DFT results

At the HSE06 level, Bi substituting for Zn in wurtzite ZnTe (P63mc) (1 in 18) shows a substitution energy of 3.02 eV. At the HSE06 level, a carbon dopant on a nitrogen site (C(N)) (next to 1 Al and 3 In) in ordered In0.5Al0.5N (R3m) (1 in 16) (remark: doubtful: the k-mesh, or the interpolation on it, may be too coarse) shows a substitution energy of 3.98 eV. At the rev-vdW-DF2 level, a sodium dopant on a magnesium site (Na(Mg)) in Mg2RuH4 (Cmcm) (1 in 16) (remark: doubtful: it includes the strain energy of another functional's geometry) shows a substitution energy of 1.42 eV. At the HSE06 level, a bismuth dopant on a germanium site (Bi(Ge)) (site 1 of 5) in Sn3Si3CGe5 (Cm) (1 in 15) shows a substitution energy of 1.53 eV. At the SevenNet-0+D3(BJ) (machine-learned potential) level, a tin dopant on a bismuth site (Sn(Bi)) (site 1 of 2) in Bi2InSb3Te9 (P3m1) (1 in 6) shows a substitution energy of -0.10 eV. According to HSE06, an indium dopant on a platinum site (In(Pt)) in Pt3Al (Pm-3m) (1 in 24) (remark: doubtful: it includes the strain energy of another functional's geometry) has a substitution energy of -0.55 eV. According to r2SCAN, As substituting for N in AlN (Fm-3m) (1 in 27) has a substitution energy of 9.09 eV. At the PBEsol level, a nickel dopant on an aluminum site (Ni(Al)) in ZnAl2Te4 (P-42m) (1 in 8) (remark: doubtful) shows a substitution energy of 2.10 eV. According to PBEsol, an antimony dopant on a titanium site (Sb(Ti)) in vacancy-ordered double perovskite Rb2TiBr6 (1 in 4) has a substitution energy of 3.63 eV. According to HSE06, a phosphorus dopant on a silicon site (P(Si)) in La4SiAs2Se (P2/m) (1 in 4) (remark: doubtful: it includes the strain energy of another functional's geometry) has a substitution energy of -2.43 eV. According to r2SCAN+rVV10, a scandium dopant on a bismuth site (Sc(Bi)) in MgBi2O6 (P42/mnm) (1 in 8) (remark: doubtful) has a substitution energy of -3.44 eV. At the WC level, a substitutional tungsten impurity (W(Ge)) (site 1 of 2) in Ge-III (1 in 48) (remark: doubtful: it includes the strain energy of another functional's geometry) shows a substitution energy of 3.69 eV. According to HSE06, a substitutional magnesium impurity (Mg(Ag)) (site 1 of 2) in 4H-Ag (P63/mmc) (1 in 48) (remark: doubtful: it includes the strain energy of another functional's geometry) has a substitution energy of -0.56 eV. At the HSE06 level, In substituting for Cd (site 1 of 5) in Cd5HgS3Se3 (Cm) (1 in 15) shows a substitution energy of 0.90 eV. According to HSE06+D3(BJ), N substituting for S (site 5 of 5) in Zr4S5SeTe2 (Pm) (1 in 15) has a substitution energy of 1.34 eV. At the r2SCAN+SOC level, a sulfur dopant on a boron site (S(B)) in Ta3B2 (P4/mbm) (1 in 12) (remark: doubtful: it includes the strain energy of another functional's geometry) shows a substitution energy of 0.76 eV. At the PET-MAD-S 1.6 (machine-learned potential) level, a hafnium dopant on a molybdenum site (Hf(Mo)) (site 1 of 5) in TaWMo5 (I4mm) (1 in 25) shows a substitution energy of 0.43 eV. According to HSE06+D3(BJ), a bromine dopant on a selenium site (Br(Se)) (site 4 of 5) in ordered Hf0.5Zr0.5S0.75Se1.25 (P1) (1 in 10) has a substitution energy of -0.16 eV. At the MACE-MPA-0 (machine-learned potential) level, an indium dopant on a cobalt site (In(Co)) in Co3Si (P63/mmc) (1 in 18) shows a substitution energy of 1.92 eV. At the PBEsol level, an iodine dopant on a tellurium site (I(Te)) in Li2MgGeTe4 (I-4) (1 in 16) (remark: doubtful) shows a substitution energy of -0.30 eV. At the HSE06 level, a strontium dopant on a barium site (Sr(Ba)) (12-fold site) in Ba4As (R-3m) (1 in 28) shows a substitution energy of -0.06 eV. According to r2SCAN, an antimony dopant on a phosphorus site (Sb(P)) in Sc6P2S3O (P-1) (1 in 6) has a substitution energy of 2.49 eV. At the PBEsol level, Ge substituting for Si in Hg4SiSe6 (Cc) (1 in 4) shows a substitution energy of 0.67 eV. At the HSE06 level, Co substituting for Fe in Sc2Fe3Ir (R-3m) (1 in 12) (remark: doubtful: it includes the strain energy of another functional's geometry) shows a substitution energy of -0.21 eV.